HISS run on orthorhombic Bi2SSe2 in No. 62, (001) slab, 11.5 Å thin film (remark: doubtful: it includes the strain energy of another functional's geometry) finished: surface energy γ = 0.22 J/m²
HSE06 run on tetragonal SrMg2PtGe in No. 107, neutral Sr vacancy, 25-atom host supercell finished: DOS near EF (about ±0.4 eV) = 0.388 states/eV per atom
PBEsol run on CaScCu2Ge2 in P-3m1, (11-20) surface, 6.3 Å film finished: E_vac − EF = 4.04 eV
HISS run on Li2HfCl6 in R-3, sheet, 3 layers finished: calculated E_gap = 6.35 eV